Task: estimate the HSE06 result for BaBi5 intermetallic (No. 71) (remark: doubtful: it includes the strain energy of another functional's geometry).
Answer: energy of formation -0.3 eV/atom

Q: What does HSE06 give for Y3PdZn2 intermetallic (No. 123) (remark: doubtful: it includes the strain energy of another functional's geometry)?
A: The energy of formation is -0.6 eV/atom.